Computed values

compound; system; method; remark; result
reaction HCl* → Cl* + H* on Al/Cu-terminated θ-CuAl2(101); -; rev-vdW-DF2; -; "Cl-H distance in the transition state (breaking bond) 1.48 Å; magnitude of the transition state's imaginary frequency (rigid slab) 181 cm-1; net Bader charge on the adsorbate in the transition state -0.33 e; zero-point correction to the forward barrier -0.08 eV"
reaction HCl* → Cl* + H* on Si-terminated PtSi(011) (axes b < a < c) precovered with 7.6 Pt per nm²; slab area 1.58 × 10⁻¹⁴ cm² per cell; rev-vdW-DF2; "the layer has a lower arrangement that the search missed; the saddle has no imaginary mode on a rigid slab"; "Cl-H distance in the transition state (breaking bond) 1.45 Å; net Bader charge on the adsorbate in the transition state -0.04 e; zero-point correction to the forward barrier -0.03 eV"